Computed values

an O vacancy near the interface of amorphous Al2O3 on monolayer WSe2, 4.8 Å into the amorphous Al2O3 from interface 1, at a site bonded to 3 Al by HISS (remark: one site in one model; one charge is only metastable; includes a wider rearrangement of the stack; a lower structure may be missing; the same calculation in HSE06 missed its lab check) → defect level (+2/+1) above the valence band edge of monolayer WSe₂ 1.99 eV